DFT results

tetragonal Nb1 Ru5 Ti4 (110) surface in #123, 4.3 Å slab; DFT (r2SCAN); E_vac − EF: 4.41 eV